Calculated properties

PBE run on PtPdGeSi (No. 31), (100)-oriented surface, 7.2 Å film finished: density of states within about 0.2 eV of the Fermi level = 0.400 states/eV per atom
PBE run on Al5P3As2, (100)-cut slab, about 8 Å thick ({110} on the underlying cubic axes) finished: ionization potential = 5.60 eV